[LDA] hexagonal ordered InGa0.5Al0.5O3 [P-6m2, #187], [11-20] axis strained uniaxially by -1.5%: mean ε_trans = 0.506 %
[PBEsol] rhombohedral ordered Mg0.2Zn0.8O [R3m, #160], under an applied pressure of 10 GPa: mh* (harmonic average over directions) = 0.587 m₀